Crystal  Symmetry  Theory  r2SCAN gap with SOC [eV]
CsSF5  P21/m  r2SCAN with spin–orbit coupling  5.51